First-principles data

- AgSSe (P2/m): r2SCAN electronic density of states at the Fermi level N(E_F) 0.46 per eV per atom
- Sc3Te (Cmcm): r2SCAN V_zz(Te) -9.51 ×10²¹ V/m², asymmetry parameter η of the Te EFG tensor 0.54